DFT results

With WC, we obtain for MnHg15S16 in I-43m a largest local magnetic moment (spin contribution) of 4.177 Bohr magnetons. Calculations on Fe(111) surface in Fm-3m (slab thickness = 5.9 Å) with r²SCAN (remark: doubtful) yield a largest local magnetic moment (spin contribution) of 3.082 Bohr magnetons. With PBEsol, we obtain for MnAlSi(110) surface in I4mm (slab thickness = 8.5 Å) a largest local magnetic moment (spin contribution) of 1.884 Bohr magnetons. With HSE06, we obtain for a substitutional Se impurity at the Cu site (SeCu) in 3R-LaCuO2 (substituted fraction x = 1/8) (remark: doubtful: the result may have an error that comes from the set-up or the analysis) a largest local magnetic moment (spin contribution) of 0.400 Bohr magnetons.